Calculated properties

We ran r2SCAN on a Ga atom (bonded to 4 O; 2.93 Å from the defect) at interstitial H (charge -1; as a hydroxyl; nearest metals Ga at 2.4 Å, Ga at 2.5 Å, Ga at 2.7 Å, In at 2.8 Å and Ga at 2.9 Å) in amorphous InGaZnO4 (remark: not checked against measurements; a learned potential made the glass; it may ionize in a larger cell; metals trap two of the electrons, and in HSE06 such forms are almost never as stable as charge +1; without the cell's charged background, about 0.2 eV higher per unit of positive charge; with the core hole its sign may differ) and found that its Ga 1s BE shift (initial state only) vs. mean Ga BE of the defect-free film is 0.10 eV and its initial-state gallium 1s core-electron binding energy minus that of the same atom without the defect is -0.22 eV.